Simulation summary

indium zinc oxide (amorphous, 1 In per 5 Zn), O atom (bonded to 1 In and 3 Zn; 2.94 Å from the defect) (the higher in shift of 2 such) at an O vacancy (charge 0; the missing O was bonded to 1 In and 4 Zn; nearest metals Zn at 1.7 Å, Zn at 1.7 Å, In at 2.3 Å, Zn at 2.3 Å and Zn at 2.4 Å) by r2SCAN meta-GGA (remark: not checked against measurements; a learned potential made the glass; it may ionize in a larger cell; with the core hole its sign may differ) -> initial-state O 1s binding-energy shift (relative to its element's mean in the defect-free film) 0.24 eV, initial-state O 1s binding-energy shift (relative to the same atom without the defect) 0.04 eV
bond cleavage in CH3OH* yielding CH3O* + H* on ε-TaN(10-11) terminated by N atoms by r²SCAN+rVV10//rev-vdW-DF2 (remark: the same calculation in rev-vdW-DF2 missed its lab check) -> activation barrier from the adsorbed reactant 0.19 eV, energy of the transition state relative to the gas-phase reactant -1.47 eV
a free-standing (100) film of 8 cation layers cut from tetragonal (P42/nmc) ZrO2, indexed on a 3.6 × 3.6 × 5.2 Å cell, with 1 × (O replaced by NH) on each face per 37 Å² cell by HSE06 on r²SCAN+rVV10 geometries (remark: not checked against measurements; it may have no barrier to the lower form; sensitive to the arrangement of H; only metastable) -> magnitude of the difference between its faces' vacuum levels 0.00 eV
amorphous phase of In-Ga-Zn-O with 5:1:6 cation stoichiometry, O atom (bonded to 2 In, 1 Ga and 1 Zn; 3.94 Å from the defect) at an O vacancy holding one H (charge -1; as H on metal; the missing O was bonded to 1 In and 3 Zn; nearest metals Zn at 1.6 Å, Zn at 1.8 Å, In at 2.0 Å, Zn at 2.2 Å and Zn at 3.1 Å) by r2SCAN meta-GGA (remark: not checked against measurements; a learned potential made the glass; it may ionize in a larger cell; metals trap two of the electrons, and in HSE06 such forms are almost never as stable as charge +1; without the cell's charged background, about 0.2 eV higher per unit of positive charge; with the core hole its sign may differ) -> initial-state O 1s binding-energy shift (relative to its element's mean in the defect-free film) 0.07 eV, initial-state O 1s binding-energy shift (relative to the same atom without the defect) -0.01 eV
α-cristobalite SiO2(101) with 4.9 single silanols per nm², reaction O-Hf(NEtMe)3* + iPrOH → O-Hf(NEtMe)2(OiPr)* + HNEtMe (co-reactant's ligand exchange; following O-H* + Hf(NEtMe)4 → O-Hf(NEtMe)3* + HNEtMe; the grafted Hf is bonded to one O and one OH of the surface), 1.63 nm² cell by r²SCAN+rVV10 -> zero-point correction to the adsorption energy before reaction 0.04 eV, zero-point correction to the reaction energy (from the separated reactants to the separated products) 0.01 eV
CaCu5 (space group P6/mmm) by r2SCAN meta-GGA (remark: not checked against measurements) -> Fermi surface area summed over both spins 31.6 Å⁻², mean Fermi velocity 8.48 ×10⁵ m/s, density of states at the Fermi level 0.366 states/(eV atom)
perovskite SrTiO3, (111) film at +3% biaxial strain, space group Cc, pseudocubic axes a ≤ b ≤ c by PBEsol on r²SCAN+rVV10 geometries (remark: this method missed its lab check) -> optical permittivity along a 5.68, optical permittivity along b 5.81, optical permittivity along c 5.83
amorphous In-Ga-Zn oxide (In:Ga:Zn = 1:1:2), Zn atom (bonded to 4 O; 3.44 Å from the defect) at interstitial H (charge -1; as H on metal; nearest metals Zn at 1.7 Å, In at 1.9 Å, Zn at 3.2 Å, Ga at 3.3 Å and Ga at 3.3 Å) by r2SCAN meta-GGA (remark: such values missed their lab check; a learned potential made the glass; usually not the lowest form at this charge) -> quadrupole coupling C_Q of ⁶⁷Zn 43.7 MHz, field-gradient asymmetry η 0.28